[optB88-vdW//rev-vdW-DF2] reaction Ru(EtCp)(dmpd)* → Ru(EtCp)* + dmpd* on Ru(0001) precovered with 0.6 (EtCp) per nm², 1.59 nm² cell, dmpd: 2,4-dimethylpentadienyl (remark: the same calculation in rev-vdW-DF2 missed its lab check on clean surfaces' barriers; only an estimate, as no saddle converged; the clean surface's value is doubtful): energy of the transition state less that on the clean surface, both relative to the gas = 0.21 eV